## CsZnGaF6 (Imma)
r2SCAN meta-GGA results
Ga–F nearest-neighbor distance: 1.87 Å
Zn–F nearest-neighbor distance: 1.97 Å
Cs–F nearest-neighbor distance: 3.08 Å

## Ce3In5 (Cmcm)
r2SCAN meta-GGA results
In–In nearest-neighbor distance: 3.02 Å
Ce–In nearest-neighbor distance: 3.22 Å

## Ir2ZnSn (I4/mmm)
r2SCAN meta-GGA results
Ir–Sn nearest-neighbor distance: 2.72 Å
Ir–Zn nearest-neighbor distance: 2.72 Å

## Ba2NpTiO6 (Fm-3m)
r2SCAN meta-GGA results
Ti–O nearest-neighbor distance: 1.98 Å
Np–O nearest-neighbor distance: 2.22 Å
Ba–O nearest-neighbor distance: 2.97 Å

## RbNa3Ca4Br12 (Im-3)
r2SCAN+rVV10 results
Ca–Br nearest-neighbor distance: 2.86 Å
Na–Br nearest-neighbor distance: 2.89 Å
Rb–Br nearest-neighbor distance: 3.83 Å

## NaBa3Eu3Si6O20 (Ama2)
r2SCAN meta-GGA results
Si–O nearest-neighbor distance: 1.58 Å
Eu–O nearest-neighbor distance: 2.28 Å
Na–O nearest-neighbor distance: 2.38 Å
Ba–O nearest-neighbor distance: 2.62 Å

## CdCrSnS4 (Imma)
r2SCAN meta-GGA results
Cr–S nearest-neighbor distance: 2.39 Å
Cd–S nearest-neighbor distance: 2.53 Å
Sn–S nearest-neighbor distance: 2.64 Å

## SnTeI6 (C2/m)
r2SCAN+rVV10 results
Sn–I nearest-neighbor distance: 2.84 Å
Te–I nearest-neighbor distance: 2.96 Å

## KRaBiTeO6 (P4/nmm)
r2SCAN meta-GGA results
Te–O nearest-neighbor distance: 1.93 Å
Bi–O nearest-neighbor distance: 2.18 Å
Ra–O nearest-neighbor distance: 3.00 Å
K–O nearest-neighbor distance: 3.01 Å

## LiAgTeCl6 (P-31c)
r2SCAN+rVV10 results
Li–Cl nearest-neighbor distance: 2.54 Å
Te–Cl nearest-neighbor distance: 2.56 Å
Ag–Cl nearest-neighbor distance: 2.72 Å

## SrAl4Te7 (Pmn2_1)
r2SCAN+rVV10 results
Al–Te nearest-neighbor distance: 2.59 Å
Sr–Te nearest-neighbor distance: 3.32 Å

## Ag5AuZn4 (C2/m)
r2SCAN meta-GGA results
Zn–Zn nearest-neighbor distance: 2.58 Å
Ag–Zn nearest-neighbor distance: 2.60 Å
Au–Zn nearest-neighbor distance: 2.60 Å

## Sr2CoInO5 (Cmc2_1)
r2SCAN+U results
Co–O nearest-neighbor distance: 1.77 Å
In–O nearest-neighbor distance: 2.19 Å
Sr–O nearest-neighbor distance: 2.47 Å

## SrInPuBr6 (P-31c)
r2SCAN+rVV10 results
Pu–Br nearest-neighbor distance: 2.88 Å
Sr–Br nearest-neighbor distance: 3.04 Å
In–Br nearest-neighbor distance: 3.25 Å

## MgCrV3S8 (R3m)
r2SCAN meta-GGA results
V–S nearest-neighbor distance: 2.32 Å
Mg–S nearest-neighbor distance: 2.37 Å
Cr–S nearest-neighbor distance: 2.41 Å

## Y2GeSe (I41/amd)
r2SCAN+rVV10 results
Y–Ge nearest-neighbor distance: 2.87 Å
Y–Se nearest-neighbor distance: 2.90 Å

## Pd2CrSe6 (C2/m)
r2SCAN+rVV10 results
Pd–Se nearest-neighbor distance: 2.49 Å
Cr–Se nearest-neighbor distance: 2.51 Å

## HgTiTeO6 (P-31c)
r2SCAN meta-GGA results
Te–O nearest-neighbor distance: 1.93 Å
Ti–O nearest-neighbor distance: 1.97 Å
Hg–O nearest-neighbor distance: 2.39 Å

## BaAg3Ga (Imma)
r2SCAN meta-GGA results
Ag–Ga nearest-neighbor distance: 2.59 Å
Ba–Ag nearest-neighbor distance: 3.44 Å

## Ba4PBr2Cl (P2/m)
r2SCAN+rVV10 results
Ba–P nearest-neighbor distance: 3.10 Å
Ba–Cl nearest-neighbor distance: 3.19 Å
Ba–Br nearest-neighbor distance: 3.32 Å

## C20H14I2N4O2 (P-1)
r2SCAN+rVV10 results
H–N nearest-neighbor distance: 1.02 Å
C–H nearest-neighbor distance: 1.08 Å
C–C nearest-neighbor distance: 1.23 Å
C–O nearest-neighbor distance: 1.23 Å
C–N nearest-neighbor distance: 1.33 Å
C–I nearest-neighbor distance: 2.01 Å

## CuFeIrO6 (P-31c)
r2SCAN+U results
Ir–O nearest-neighbor distance: 1.92 Å
Fe–O nearest-neighbor distance: 1.96 Å
Cu–O nearest-neighbor distance: 2.03 Å

## MgRh2O4 (Pnma)
r2SCAN meta-GGA results
Rh–O nearest-neighbor distance: 1.97 Å
Mg–O nearest-neighbor distance: 2.11 Å

## BeInVF6 (P1)
r2SCAN+U+rVV10 results
Be–F nearest-neighbor distance: 1.53 Å
V–F nearest-neighbor distance: 1.85 Å
In–F nearest-neighbor distance: 2.40 Å

## NpBr2Cl3 (Imm2)
r2SCAN+rVV10 results
Np–Cl nearest-neighbor distance: 2.46 Å
Np–Br nearest-neighbor distance: 2.62 Å

## Nb2Pt9Ag (P4/mmm)
r2SCAN meta-GGA results
Nb–Pt nearest-neighbor distance: 2.68 Å
Pt–Pt nearest-neighbor distance: 2.77 Å
Pt–Ag nearest-neighbor distance: 2.82 Å

## YbRhB4 (Pbam)
r2SCAN meta-GGA results
B–B nearest-neighbor distance: 1.73 Å
Rh–B nearest-neighbor distance: 2.23 Å
Yb–B nearest-neighbor distance: 2.60 Å

## YPt2In2 (P4/nmm)
r2SCAN meta-GGA results
Pt–In nearest-neighbor distance: 2.61 Å
Y–Pt nearest-neighbor distance: 3.12 Å

## SrAu2Sn (Pnma)
r2SCAN meta-GGA results
Au–Sn nearest-neighbor distance: 2.72 Å
Sr–Au nearest-neighbor distance: 3.25 Å

## Zr4CoSi (I422)
r2SCAN meta-GGA results
Co–Si nearest-neighbor distance: 2.71 Å
Zr–Co nearest-neighbor distance: 2.78 Å

## AuS (C2/m)
r2SCAN+rVV10 results
Au–S nearest-neighbor distance: 2.33 Å

## CaNiP2 (I-4m2)
r2SCAN meta-GGA results
P–P nearest-neighbor distance: 2.24 Å
Ni–P nearest-neighbor distance: 2.25 Å
Ca–P nearest-neighbor distance: 2.96 Å